First-principles data

[DFT (r2SCAN)] near-interface C dangling bond with three Si neighbours in SiO2 on the polar 4H-SiC surfaces, 0.8 Å into the 4H-SiC from interface 2, the C face, (000-1), of 4H-SiC against SiO2, total charge -1, reaction: C-H → bare C + H in a nearby bond (remark: one path at one site in one model; the bonds that change differ from those named; the same calculation in HSE06 missed its lab check): Ea (forward) = 2.83 eV, ETS − EFS = 2.09 eV, reaction energy = 0.74 eV
[hybrid DFT (HSE06)] O vacancy near the SiO2/strained-Si0.75Ge0.25(110) interface, strain set by Si, 0.1 Å into the Si0.75Ge0.25 from interface 1, total charge 0, reaction: Si-Si + H2 → Si-H + H-Si (remark: one path at one site in one model; not checked against measurements): Ea (forward) = 2.23 eV, ETS − EFS = 2.51 eV, reaction energy = -0.28 eV
[HISS] N vacancy near the SiO2/Al0.25Ga0.75N interface, polar faces of Al0.25Ga0.75N, 3.9 Å into the Al0.25Ga0.75N from interface 1, the metal face, (0001), of Al0.25Ga0.75N against SiO2, total charge +1, reaction: the N vacancy + H2 → 2 H on its cations (remark: one path at one site in one model; the H2 is bound to the site; an end point may not be fully relaxed; the climb out of an intermediate well exceeds this barrier; more than one step, with one saddle converged; not checked against measurements): Ea (forward) = 0.05 eV
[DFT (r2SCAN)] vacant O site near the junction of HfO2 with the (001) surface of Si, 1.0 Å into the amorphous HfO2 from interface 2, the lower (001) face of Si against HfO2, total charge +1, reaction: H in the O vacancy → the vacancy + H on a nearby anion (remark: one path at one site in one model; not checked against measurements): Ea (forward) = 1.49 eV, ETS − EFS = 0.64 eV, reaction energy = 0.85 eV